First-principles data

GGA-PBEsol gives cubic Ca₂H₆Ru [Fm3̄m] a calculated band gap of 2.38 eV.
r²SCAN gives monoclinic CHfN₂Nb₃ [C2] a lattice constant a of 6.306 Å, a lattice constant b of 8.803 Å and a lattice constant c of 4.446 Å.